First-principles data

Formula, Space group, Functional, Bulk modulus K [GPa]
orthorhombic Au4RbCs3O4, "Imm2, #44", PBEsol, 27
orthorhombic Bi2GaZr5Hf, "Amm2, #38", r2SCAN, 109
trigonal NiCo2Fe, "P3m1, #156", MACE-MPA-0 (machine-learned potential), 176
Fe2MoMn, Immm, PET-OMat-S (machine-learned potential), 174
tetragonal Zn4Pt5Zr, "P4/mmm, #123", PBEsol, 199
Sc3Zr2Co2, C2/m, SevenNet-l3i5 (machine-learned potential), 70
tetragonal PtCo4Ru2GeSi4, "I4mm, #107", MACE-MPA-0 (machine-learned potential), 205
tetragonal Pb2Pt5Hf, "I4/mmm, #139", PET-OMat-S (machine-learned potential), 147
trigonal VNbTaN3, "P3m1, #156", PBEsol, 346
HfZrAg2, Cmm2, PBEsol, 127
monoclinic Au6PdCo2, "C2/m, #12", MACE-MPA-0 (machine-learned potential), 141
Ga2Te4Se, C2/m, HSE06+D3(BJ), 29
tetragonal AlMoSb, "I4mm, #107", PBEsol, 157
monoclinic Ni2Co, "C2/c, #15", PBEsol, 235
cubic AgScFr2Cl6, "Fm-3m, #225", PBEsol, 32
tetragonal ScGdSb, "P4/nmm, #129", MACE-MPA-0 (machine-learned potential), 69